Calculated properties

With HSE06, we obtain for orthorhombic KRb3Cl4F4 (Amm2, orthorhombic) (+3.6% shear strain between [001] and [100]) a frequency of the lowest Γ-point optical mode (negative values denote imaginary frequencies) of 48.44 cm-1.
With r²SCAN, we obtain for rhombohedral Cd7S4Se3 (R3m, rhombohedral) a mean atomic volume of 27 Å³/atom.
Calculations on tetragonal Mo3W2Al (P4/mmm, tetragonal) with GGA-PBEsol yield an electronic DOS in a window of about ±0.2 eV centered on the Fermi energy of 0.935 states/eV per atom, a modulus of rigidity (Hill average) of 97.59 GPa, a Hill Young's modulus E_H of 258.2 GPa, a C11 of 407.9 GPa, a C12 of 162.7 GPa and a C13 of 183.3 GPa.
Calculations on monoclinic arsenic sulfoiodide (AsSI) (P21/m, monoclinic) with HSE06+D3 yield a frequency of the lowest Γ-point optical mode (negative values denote imaginary frequencies) of -78.68 cm-1.
Calculations on tetragonal ZrNi2P2 (I4/mmm, tetragonal) with PBEsol+DMFT yield a calculated E_g of 0.0 eV.
Calculations on tetragonal MgHgSe2 (P-4m2, tetragonal) (+1.2% biaxial strain in the (001) plane) with WC (remark: without LO-TO splitting) yield an ω_max(Γ) of 277 cm-1.
With PET-OMAD-S (machine-learned potential), we obtain for tetragonal ZrNiSi2 (P4/nmm, tetragonal) (remark: without LO-TO splitting) an ω_max(Γ) of 386 cm-1.
With optB88-vdW, we obtain for BaAg2PtAu (I4mm) (on the lattice of BaMg2PtAu) an electronic DOS in a window of about ±0.2 eV centered on the Fermi energy of 0.354 states/eV per atom.
With GGA-PBEsol, we obtain for Li3ClBr2 (Imm2) an average ε_∞ of 2.753 and a direction-averaged n(0) of 1.659.
With GGA-PBEsol, we obtain for tetragonal Na2SrSnS4 (I-42m, tetragonal) (remark: doubtful: the cell is unstable against strain in DFT) a C11 of 66.81 GPa, a C12 of 12.44 GPa, a C13 of 17.90 GPa, a C33 of 83.15 GPa and a C44 of 5.90 GPa.
With GGA-PBEsol, we obtain for monoclinic Pb4SSe2Te (P2/m, monoclinic) a mean atomic volume of 29 Å³/atom.
Calculations on tetragonal Ba2Al (I4/mmm, tetragonal) with PET-MAD-S 1.6 (machine-learned potential) yield a ΔH_f of -0.1 eV/atom.